orthorhombic ordered InSb0.25As0.75 (Pmn21); the study of doping limits (r2SCAN+rVV10, against HSE06's band edges); p-type doping limit above the VBM -0.70 eV; n-type dopability limit below the conduction-band minimum (CBM) -1.04 eV
cubic PbNbF7 (Pa-3); hybrid DFT (HSE06); calculated min. direct gap 6.19 eV
Sn3Ge(PO4)4 (P21); DFT (r2SCAN); shear modulus G 42 GPa; Young's modulus 100 GPa
cubic magnesium hexafluorozirconate (MgZrF6) (Fm-3m); HSEsol; E_form -3.89 eV per atom
1T-silicon ditelluride (P-3m1); r2SCAN+rVV10; E_form 0.04 eV per atom
monoclinic lanthanum hafnium oxide (La2Hf2O7) (P21), (001) surface, against: InP; HSE06, as a correction to r2SCAN; ionisation energy calculated with HSE06 6.69 eV; electron affinity (EA) from the HSE06 hybrid functional 0.81 eV
monoclinic ordered CdSiAs0.5P1.5 (C2); DFT (r2SCAN); r2SCAN electronic dielectric constant 10.01
Ca3Sn2O7 (Cmc21); DFT (r2SCAN); bulk modulus 147 GPa
monoclinic Ba6Cr5VO24 (P21/m); r2SCAN+U; atomic volume 15.5 Å3/atom
(01-1)-oriented triclinic ordered Ga0.5Al0.5AsO4 surface (P-1); r2SCAN+rVV10; semilocal EA 5.81 eV; semilocal IP 8.16 eV
tetragonal VSbO5 (P41212); r2SCAN+U+rVV10; E_form -1.91 eV per atom
tetragonal BaZn3O4 (I-42m); r2SCAN+rVV10; E_form -1.87 eV per atom
tetragonal Hf2Ni2AlSb (I-42d); hybrid DFT (HSE06); calculated min. direct gap 0.65 eV; calculated energy gap including spin-orbit interaction 0.58 eV
cubic La3Cu3Sb4 (I-43d); the study of doping limits (r2SCAN, against HSE06's band edges); n-type dopability limit below the conduction-band minimum (CBM) 0.06 eV; p-type doping limit above the VBM -0.56 eV; lower of the n-type and p-type doping limits -0.56 eV
rhombohedral CaMgSe2 (R-3m); r2SCAN+rVV10; E_form -1.89 eV per atom
(10-12)-oriented hexagonal TiBeGe surface (P63/mmc); DFT (r2SCAN); surface energy γ 1.64 J/m^2
trigonal BaSiTeO6 (P312); r2SCAN+rVV10; shear modulus G 57 GPa; Young's modulus 149 GPa
(100)-oriented orthorhombic HgCd2SeS2 surface (Cmc21); r2SCAN+rVV10; semilocal EA 5.08 eV; semilocal IP 5.94 eV
BiTeSe (C2/m), (20-1) surface; r2SCAN+rVV10; E_vac − E_VBM 5.13 eV
tetragonal CaCdSi2N4 (I-4); hybrid DFT (HSE06); E_form -0.94 eV per atom
(112)-oriented tetragonal ZrPd2 surface (I4/mmm); DFT (r2SCAN); electron work function 3.89 eV
ScAlO3 (R3c); hybrid DFT (HSE06); static relative permittivity 14.2
(001)-oriented monoclinic RbSiF5 surface (P21/c); r2SCAN+rVV10; E_vac − E_VBM 8.36 eV
trigonal Ti7V2Sn2C8 (P-3m1); DFT (r2SCAN); E_form -0.78 eV per atom